First-principles data

monoclinic PdSe$_{2}$ | HSE06+D3(BJ) | polycrystalline transverse sound velocity: 2.317 km s⁻¹ | θ$_{D}$^el: 284.2 K
HfNi$_{7}$ (space group P$\bar{6}$m2, hexagonal) | PBEsol | polycrystalline transverse sound velocity: 2.597 km s⁻¹ | θ$_{D}$^el: 385.4 K
Y$_{2}$MnNi$_{4}$P$_{3}$ (space group P$\bar{4}$m2, tetragonal) | PBEsol | polycrystalline transverse sound velocity: 3.317 km s⁻¹ | θ$_{D}$^el: 458.6 K
Cd2GeO4 (space group I4/mmm) | BEEF-vdW | polycrystalline transverse sound velocity: 2.911 km s⁻¹ | θ$_{D}$^el: 422.5 K
FeCo$_{9}$Pd$_{2}$ (space group P3m1, trigonal) | PBEsol | polycrystalline transverse sound velocity: 2.913 km s⁻¹ | θ$_{D}$^el: 433.7 K
ZrTaCoNi$_{3}$ (space group Cm, monoclinic), ordered Cm structure with 42% unlike-atom pairs | SevenNet-0 (machine-learned potential) | polycrystalline transverse sound velocity: 2.132 km s⁻¹ | θ$_{D}$^el: 302.1 K
BaSrCdLaTe$_{4}$ (space group Imma, orthorhombic), ordered Imma structure with 100% unlike-atom pairs | SevenNet-0 (machine-learned potential) | polycrystalline transverse sound velocity: 1.500 km s⁻¹ | θ$_{D}$^el: 151.2 K
Sr2ZrIrO6 (space group C2/m) | PBEsol | polycrystalline transverse sound velocity: 2.648 km s⁻¹ | θ$_{D}$^el: 379.5 K
Ir3NiSi2 (space group Ibam) | MACE-MPA-0 (machine-learned potential) | polycrystalline transverse sound velocity: 2.463 km s⁻¹ | θ$_{D}$^el: 336.9 K
TaV$_{3}$Cu$_{2}$ (space group P$\bar{1}$, triclinic) | PET-OMAD-S (machine-learned potential) | polycrystalline transverse sound velocity: 2.317 km s⁻¹ | θ$_{D}$^el: 328.5 K
MnPd$_{6}$In (space group Cmmm, orthorhombic) | MACE-MPA-0 (machine-learned potential) | polycrystalline transverse sound velocity: 2.147 km s⁻¹ | θ$_{D}$^el: 285.2 K
In$_{3}$AlP$_{3}$As (space group Pmm2, orthorhombic) | PBEsol | polycrystalline transverse sound velocity: 2.725 km s⁻¹ | θ$_{D}$^el: 310.8 K